We ran rVV10 on a sheet of Sb2SeTe2 (space group P2/m) (1 layer) and found that its E$_{f}$ is -0.06 eV/atom.